{"formula": "Mn₃Co₄Sn", "sg": "#139", "xc": "r²SCAN", "density [g/cm³]": 8.75, "energy above competing phases [meV/atom]": 49, "cohesive energy [eV/atom]": 4.07, "states at Fermi level [per eV per atom]": 0.72}
{"formula": "CsNa₆Hg₄", "sg": "#187", "xc": "r²SCAN", "density [g/cm³]": 5.09, "energy above competing phases [meV/atom]": 14, "cohesive energy [eV/atom]": 1.01, "states at Fermi level [per eV per atom]": 0.42}